With r²SCAN+rVV10, we obtain for β-zirconium nitride iodide an n-type DOS effective mass of 2.8 m_e, a conduction band effective density of states N_c at 300 K of 1.2e+20 cm⁻³, a splitting between the lowest and second-lowest conduction bands of 1.23 eV, an effective mass (holes) of 0.83 m_e, a density-of-states mass m_d* for holes of 1.5 m_e and a N_v at 300 K of 4.8e+19 cm⁻³. With r2SCAN, we obtain for LuOs2Al10 [Cmcm] a computed energy gap including spin-orbit interaction of 0.00 eV. With r2SCAN, we obtain for La5Y6Sc [C2/m] an average Bader volume of La of 37.7 Å³, an average Bader volume of Y of 32.5 Å³ and an average Bader volume of Sc of 33.3 Å³. Calculations on Li4CuMn3(PO4)4 [Pm] with r²SCAN+U yield an average Bader charge of Li of 0.91 e, an average Bader charge of Cu of 1.30 e, an average Bader charge of Mn of 1.60 e, an average Bader charge of P of 3.86 e and an average Bader charge of O of -1.57 e. Calculations on BaAuAl3 [I4mm] with r2SCAN yield a Ba 5d partial density of states at the Fermi level per eV per Ba atom of 0.59, an Au 5d partial density of states at the Fermi level per eV per Au atom of 0.084 and an Al 3p partial density of states at the Fermi level per eV per Al atom of 0.40. Calculations on Ba2AuScO6 [Fm-3m] with r2SCAN yield an n-type DOS effective mass of 5.0 m_e, a conduction band effective density of states N_c at 300 K of 2.8e+20 cm⁻³, a splitting between the lowest and second-lowest conduction bands of 0.00 eV, an effective mass (holes) of 4.7 m_e, a density-of-states mass m_d* for holes of 15 m_e and a N_v at 300 K of 1.5e+21 cm⁻³. With r²SCAN+rVV10, we obtain for CsRbZrTe3 [C2/c] an average Bader charge of Cs of 0.79 e, an average Bader charge of Rb of 0.78 e, an average Bader charge of Zr of 1.78 e and an average Bader charge of Te of -1.12 e. Calculations on Sc3BBi [Cmmm] with r2SCAN yield a Fermi-level DOS including spin-orbit effects of 0.47 per eV per atom. Calculations on strontium ye'elimite (Sr4Al6O12(SO4)) [I-43m] with r2SCAN yield a conduction-band effective mass of 0.51 m_e. Calculations on ordered Tl3Te1.5S0.5 [C2/m] with r²SCAN+rVV10 yield an imaginary part of the interband dielectric function at 3 eV of 19 and an imaginary part of the interband dielectric function at 5 eV of 6.3. With r2SCAN, we obtain for Sr2Pt3AgGe4 [P-4m2] (remark: metallic, and in good metals electrons carry most of the heat) a ratio of bulk modulus to shear modulus of 2.85, a longitudinal acoustic velocity of 3.96 km s⁻¹, a transverse acoustic velocity of 1.93 km s⁻¹, a Debye-averaged speed of sound of 2.17 km s⁻¹, a Θ_D of 238 K and a minimum phonon thermal conductivity of 0.59 W m⁻¹ K⁻¹. With r2SCAN, we obtain for BiB3S6 [P1] an elastic constant C11 of 84.1 GPa, an elastic constant C12 of 27.1 GPa, an elastic constant C13 of 28.8 GPa, an elastic constant C22 of 124 GPa, an elastic constant C23 of 4.3 GPa and an elastic constant C33 of 86.9 GPa.